non-crystalline InGaZnO₄ formed by cooling at 3 kelvin per picosecond, O atom (bonded to 2 In and 2 Zn; 3.70 Å from the defect) at an O vacancy holding one H (charge -1; as H on metal; the missing O was bonded to 3 In; nearest metals In at 1.6 Å, In at 2.1 Å, In at 2.2 Å, Ga at 2.9 Å and Ga at 3.5 Å) / r²SCAN (remark: such values missed their lab check; a learned potential made the glass; metals trap two of the electrons, and in HSE06 such forms are almost never as stable as charge +1) / quadrupole coupling C_Q of ¹⁷O: 2.76 MHz / field-gradient asymmetry η: 0.67